Computed values

According to PBEsol, interstitial O at the Σ7 (321)[-111] symmetric tilt grain boundary in CsCl-type NiAl (1.09 at/nm² of solute) (remark: not checked against measurements) has a lowest segregation energy relative to the same kind of site in bulk NiAl (negative if bound) of -1.33 eV.